{"formula": "hcp Ru(0001) roughened by 0.5 monolayer of its own atoms on random lattice sites and then with 7.9 O atoms per nm², deposited at random and annealed", "case": "mean of 2 samples, 101 Å² surface cell", "xc": "DFT (r2SCAN)", "remark": "not checked against measurements", "k∥-conserving fraction of electron reflection": 0.17, "electron band-switching probability on reflection": 0.63}
{"formula": "fcc Cu(111) slab with one Cl adsorbate atom per surface supercell", "case": "89 Å² surface cell", "xc": "DFT (r2SCAN)", "remark": "not checked against measurements", "k∥-conserving fraction of electron reflection": 0.77, "electron band-switching probability on reflection": 0.00}
{"formula": "bcc Mo(110) with one adsorbed Ti atom per cell", "case": "112 Å² surface cell", "xc": "DFT (r2SCAN)", "remark": "not checked against measurements", "k∥-conserving fraction of electron reflection": 0.60, "electron band-switching probability on reflection": 0.28}
{"formula": "W(110) (bcc) + 7.9 at./nm² N (random deposition + anneal)", "case": "mean of 2 samples, 114 Å² surface cell", "xc": "DFT (r2SCAN)", "remark": "not checked against measurements", "k∥-conserving fraction of electron reflection": 0.39, "electron band-switching probability on reflection": 0.34}
{"formula": "fcc Rh(100) roughened by a half-monolayer strip of its own atoms between two straight steps", "case": "steps about 13.4 Å apart, 72 Å² surface cell", "xc": "DFT (r2SCAN)", "remark": "not checked against measurements", "k∥-conserving fraction of electron reflection": 0.41, "electron band-switching probability on reflection": 0.33}